DFT results

KCoCdH$_{6}$ (space group P312) was studied in r²SCAN shifted to the HSE06 gap, where its energy at which direct absorption first reaches 1 per micrometre equals 4.15 eV, its theoretical absorption onset energy minus bandgap equals 0.72 eV, its energy at which direct absorption first reaches 10 per micrometre equals 5.97 eV, its direct absorption coefficient at 589 nm equals 0.00 per μm and its ideal solar cell efficiency for a 0.5 μm thick absorber with direct absorption only equals 0.0 %.
strontium pyroniobate (space group Cmcm) was studied in r²SCAN shifted to the HSE06 gap, where its energy at which direct absorption first reaches 1 per micrometre equals 4.45 eV, its theoretical absorption onset energy minus bandgap equals 0.64 eV, its energy at which direct absorption first reaches 10 per micrometre equals 4.88 eV, its direct absorption coefficient at 589 nm equals 0.00 per μm and its ideal solar cell efficiency for a 0.5 μm thick absorber with direct absorption only equals 0.0 %.
Within r²SCAN+rVV10 shifted to the HSE06 gap, LiAg2Br2Cl (space group Cmc21) is found to have an energy at which direct absorption first reaches 1 per micrometre of 3.47 eV, a theoretical absorption onset energy minus bandgap of 0.05 eV, an energy at which direct absorption first reaches 10 per micrometre of 4.97 eV, a direct absorption coefficient at 589 nm of 0.00 per μm and an ideal solar cell efficiency for a 0.5 μm thick absorber with direct absorption only of 1.3 %.
Within r²SCAN shifted to the HSE06 gap, Tm$_{4}$Zr$_{3}$O$_{12}$ (space group P-1) (remark: 4f levels left out) is found to have an energy at which direct absorption first reaches 1 per micrometre of 6.03 eV, a theoretical absorption onset energy minus bandgap of 0.18 eV, an energy at which direct absorption first reaches 10 per micrometre of 6.34 eV, a direct absorption coefficient at 589 nm of 0.00 per μm and an ideal solar cell efficiency for a 0.5 μm thick absorber with direct absorption only of 0.0 %.
C$_{24}$H$_{36}$F$_{3}$NO$_{2}$ (space group P1) was studied in r²SCAN+rVV10 shifted to the HSE06 gap, where its energy at which direct absorption first reaches 1 per micrometre equals 5.57 eV, its theoretical absorption onset energy minus bandgap equals 0.22 eV, its energy at which direct absorption first reaches 10 per micrometre equals 5.98 eV, its direct absorption coefficient at 589 nm equals 0.00 per μm and its ideal solar cell efficiency for a 0.5 μm thick absorber with direct absorption only equals 0.0 %.
C13H13CuKN2O3S (space group P-1) was studied in r²SCAN+rVV10 shifted to the HSE06 gap, where its energy at which direct absorption first reaches 1 per micrometre equals 3.82 eV, its theoretical absorption onset energy minus bandgap equals 0.76 eV, its energy at which direct absorption first reaches 10 per micrometre equals 3.99 eV, its direct absorption coefficient at 589 nm equals 0.00 per μm and its ideal solar cell efficiency for a 0.5 μm thick absorber with direct absorption only equals 0.9 %.
Within r²SCAN+U shifted to the HSE06 gap, TlFeMo$_{2}$O$_{8}$ (space group P-3m1) is found to have an energy at which direct absorption first reaches 1 per micrometre of 3.75 eV, a theoretical absorption onset energy minus bandgap of 0.18 eV, an energy at which direct absorption first reaches 10 per micrometre of 3.88 eV, a direct absorption coefficient at 589 nm of 0.00 per μm and an ideal solar cell efficiency for a 0.5 μm thick absorber with direct absorption only of 0.6 %.
Within r²SCAN shifted to the HSE06 gap, Na3BeAlSi2O8 (space group P21212) is found to have an energy at which direct absorption first reaches 1 per micrometre of 7.20 eV, a theoretical absorption onset energy minus bandgap of 0.98 eV, an energy at which direct absorption first reaches 10 per micrometre of 7.83 eV, a direct absorption coefficient at 589 nm of 0.00 per μm and an ideal solar cell efficiency for a 0.5 μm thick absorber with direct absorption only of 0.0 %.
Within r²SCAN+rVV10 shifted to the HSE06 gap, C$_{9}$H$_{8}$MnO$_{8}$ (space group P-1) is found to have an energy at which direct absorption first reaches 1 per micrometre of 3.57 eV, a theoretical absorption onset energy minus bandgap of 0.02 eV, an energy at which direct absorption first reaches 10 per micrometre of 3.60 eV, a direct absorption coefficient at 589 nm of 0.00 per μm and an ideal solar cell efficiency for a 0.5 μm thick absorber with direct absorption only of 1.0 %.
MgFeSnF$_{6}$ (space group C2) was studied in r²SCAN+U shifted to the HSE06 gap, where its energy at which direct absorption first reaches 1 per micrometre equals 5.03 eV, its theoretical absorption onset energy minus bandgap equals 1.29 eV, its energy at which direct absorption first reaches 10 per micrometre equals 5.20 eV, its direct absorption coefficient at 589 nm equals 0.00 per μm and its ideal solar cell efficiency for a 0.5 μm thick absorber with direct absorption only equals 0.0 %.
Li$_{2}$CuF$_{4}$ (space group P4$_{1}$22) was studied in r²SCAN shifted to the HSE06 gap, where its energy at which direct absorption first reaches 1 per micrometre equals 5.05 eV, its theoretical absorption onset energy minus bandgap equals 0.02 eV, its energy at which direct absorption first reaches 10 per micrometre equals 6.12 eV, its direct absorption coefficient at 589 nm equals 0.00 per μm and its ideal solar cell efficiency for a 0.5 μm thick absorber with direct absorption only equals 0.0 %.
CsC$_{2}$N$_{5}$ (space group C2/c) was studied in r²SCAN shifted to the HSE06 gap, where its energy at which direct absorption first reaches 1 per micrometre equals 5.77 eV, its theoretical absorption onset energy minus bandgap equals 0.17 eV, its energy at which direct absorption first reaches 10 per micrometre equals 5.92 eV, its direct absorption coefficient at 589 nm equals 0.00 per μm and its ideal solar cell efficiency for a 0.5 μm thick absorber with direct absorption only equals 0.0 %.
Li$_{2}$LaAtO$_{6}$ (space group R-3) was studied in r²SCAN shifted to the HSE06 gap, where its energy at which direct absorption first reaches 1 per micrometre equals 3.28 eV, its theoretical absorption onset energy minus bandgap equals 0.23 eV, its energy at which direct absorption first reaches 10 per micrometre equals 3.80 eV, its direct absorption coefficient at 589 nm equals 0.00 per μm and its ideal solar cell efficiency for a 0.5 μm thick absorber with direct absorption only equals 2.2 %.
Rb$_{2}$KBiBr$_{6}$ (space group P2$_{1}$/c) was studied in r²SCAN+rVV10 shifted to the HSE06 gap, where its energy at which direct absorption first reaches 1 per micrometre equals 4.48 eV, its theoretical absorption onset energy minus bandgap equals 0.07 eV, its energy at which direct absorption first reaches 10 per micrometre equals 4.57 eV, its direct absorption coefficient at 589 nm equals 0.00 per μm and its ideal solar cell efficiency for a 0.5 μm thick absorber with direct absorption only equals 0.0 %.
MgCdS2 (space group Pna21) was studied in r²SCAN shifted to the HSE06 gap, where its energy at which direct absorption first reaches 1 per micrometre equals 3.34 eV, its theoretical absorption onset energy minus bandgap equals 0.02 eV, its energy at which direct absorption first reaches 10 per micrometre equals 4.32 eV, its direct absorption coefficient at 589 nm equals 0.00 per μm and its ideal solar cell efficiency for a 0.5 μm thick absorber with direct absorption only equals 2.0 %.
K3NaCe2O6 (space group C2/m) was studied in r²SCAN shifted to the HSE06 gap, where its energy at which direct absorption first reaches 1 per micrometre equals 4.56 eV, its theoretical absorption onset energy minus bandgap equals 0.22 eV, its energy at which direct absorption first reaches 10 per micrometre equals 4.73 eV, its direct absorption coefficient at 589 nm equals 0.00 per μm and its ideal solar cell efficiency for a 0.5 μm thick absorber with direct absorption only equals 0.0 %.